{"compound": "AgCuZnGeTe4", "space_group": "I-4", "method": "HSE06+D3", "E_f [eV atom⁻¹]": -0.2}
{"compound": "Sc2Ir5AlB2", "space_group": "P4/mbm, tetragonal", "method": "r²SCAN", "E_f [eV atom⁻¹]": -1.0}
{"compound": "Zn3BeS4", "space_group": "R3m, rhombohedral", "method": "r²SCAN", "E_f [eV atom⁻¹]": -1.0}
{"compound": "BaSrCaWO6", "space_group": "Pc, monoclinic", "method": "r²SCAN", "E_f [eV atom⁻¹]": -3.1}